Computed values

Crystal	Symmetry	Method	Result
rhombohedral LuHf4N5	R-3m	DFT (r2SCAN)	enthalpy of formation -1.94 eV per atom
orthorhombic Sr5Sb2O2	Ima2	r²SCAN+rVV10	magnetization M 0.00 μB per atom